DFT results

Compound & Symmetry & Method & Remark & Result \\
\hline
MgCdSe$_{2}$ & #156 & PBEsol+D3(BJ) & - & energy relative to the P$\bar{6}$m2 phase -52.81 meV per atom \\
Ga$_{5}$N$_{3}$Se$_{3}$ & #25 & PET-MAD-S 1.6 (machine-learned potential) & - & polycrystalline shear modulus in the Voigt-Reuss-Hill approximation 58.10 GPa; E$_{VRH}$ 145.3 GPa; ν$_{VRH}$ 0.250; aggregate compressional wave velocity V$_{P}$ 5.473 km/s; shear sound speed (polycrystalline) 3.159 km/s; Debye temperature Θ$_{D}$ from the average sound velocity 412.0 K \\
Ca4P2HBr & R-3m & HSE06 & - & calculated minimum direct band gap 2.562 eV; directionally averaged hole effective mass (harmonic mean) 0.815 mₑ \\
In4GaN2As3 & Cm & LDA & - & calculated electronic band gap 0.00 eV \\
Ca3YNP2 & Immm & PBEsol & - & volume per atom 21.7 Å³ per atom \\
La2Rh3Hg & R-3m & vdW-DF3-opt1 & - & volume per atom 19.8 Å³ per atom \\
YbPt & #221 & r2SCAN & doubtful & avg. Fermi velocity v$_{F}$ 0.369 10⁵ m/s \\
Li$_{3}$NpS$_{4}$ & #15 & PBEsol & - & aggregate compressional wave velocity V$_{P}$ 4.103 km/s; shear sound speed (polycrystalline) 2.330 km/s; Debye temperature Θ$_{D}$ from the average sound velocity 294.8 K \\